| compound | case | functional | remark | core-level Mo 3d5/2 binding energy (from the Fermi level, calibrated to one measured line) [eV] | core-level Mo 3d5/2 binding-energy shift (relative to the substrate's own line) [eV] | initial-state part of the Mo 3d5/2 shift (relative to the substrate's own line) [eV] | final-state (screening) part of the Mo 3d5/2 shift (relative to the substrate's own line) [eV] |
|---|---|---|---|---|---|---|---|
| Mo(110), with half a layer of O in threefold hollows (2×1) | surface Mo atom (bonded to 2 O and 10 Mo, and to O of the adsorbate; 1.1 Å below the adsorbate-free surface's top heavy atom) beside intact adsorbed HCOOH, coverage 0.89 per nm² | r2SCAN ΔSCF on r2SCAN+rVV10 geometries | at best metastable, as a reacted form is lower | 228.40 | 0.50 | 0.59 | -0.09 |